Calculated properties

When Ga substituting for Sc in YScIn2N4 in R-3m (1 in 4) is calculated with optB88-vdW, the calculated largest energy gap near the Fermi level is 0.445 eV and the calculated E_gap (HOMO-LUMO) is 0.445 eV.

We ran PW91 on a (110)-oriented surface of HfSiO4 in I4_1/amd (9.3 Å film) and found that its E_vac − E_VBM is 8.0 eV.